Calculated properties

When triclinic Mg15Ti16RuO48 [P1] is calculated with DFT (r2SCAN), the formation energy is -3.15 eV per atom.

We ran HSEsol on monoclinic Rb8OsMo7Sb8O48 [Cm] and found that its density is 5.11 g/cm³.

When cubic ThMnCu4 [F-43m] is calculated with DFT (r2SCAN), the largest atomic moment is 4.14 μB, the magnetisation is 0.00 T, the size of the spin polarisation at Fermi level is 0.00 % and the lead of parallel spins over the best other order is -8.6 meV per magnetic atom.

When the (103) surface of NdNi2Ge2 [I4/mmm] (no spin) is calculated with DFT (r2SCAN), the work function is 4.03 eV.

When tetragonal AgCu9Be5Si5Te20 [I-4] is calculated with r2SCAN+rVV10, the net magnetic moment is 0.00 μB per atom.

We ran r2SCAN+rVV10 on the monoclinic WBS4(001) surface [P2_1] (atoms: as cut, against: water) and found that its semilocal ionisation energy is 5.76 eV and its semilocal electron affinity is 3.69 eV.

We ran r2SCAN+rVV10 on orthorhombic CsMn2Se3 [Cmcm] and found that its largest atomic moment is 3.83 μB, its magnetisation is 0.00 T, its size of the spin polarisation at Fermi level is 0.00 % and its lead of parallel spins over the best other order is -165 meV per magnetic atom.

We ran hybrid DFT (HSE06) on orthorhombic BeZnAsI [Pna2_1] and found that its calculated band gap is 3.03 eV.

When trigonal Ba3Ga3Ti2NbO14 [P321] is calculated with DFT-PBEsol, the volume is 14.8 Å³ per atom.

We ran DFT (r2SCAN) on Ba2ZrSe2S2 [I4/mmm] and found that its formation energy is -2.20 eV per atom.

We ran DFT (r2SCAN) on the rhombohedral GdCd7Zn8AsTe7Se8(11-23) surface [R3m] and found that its surface energy is 0.52 J/m².

We ran HSE06+D3 on orthorhombic RbNaLiAlAs2 [Pbcm] and found that its calculated least direct gap is 2.39 eV, its calculated band gap with spin-orbit coupling is 2.27 eV, its density is 3.70 g/cm³ and its energy above competing phases is 17 meV/atom.

We ran DFT (r2SCAN) on He_i in orthorhombic RbZrTi4NbSi10As2 [Pmmn] and found that its binding energy of one added He atom is -0.41 eV, its volume that one added He atom takes up is 7.1 Å³ and its change of the cell's net moment with one He atom added is 0.00 μB.

We ran DFT (r2SCAN) on tetragonal CsTa14W20Sb4 [P4/mmm] and found that its density is 15.21 g/cm³, its energy above competing phases is 61 meV/atom, its cohesive energy is 7.32 eV/atom and its states at Fermi level is 0.38 per eV per atom.

We ran hybrid DFT (HSE06) on monoclinic NdTiO3Cl [C2/m] (remark: 4f levels left out) and found that its calculated band gap is 5.06 eV.

We ran the study of doping limits (r2SCAN, against HSE06's band edges) on rhombohedral BaTa2O3(PO4)2 [R-3m] and found that its n-type doping limit below the conduction-band bottom is -0.04 eV.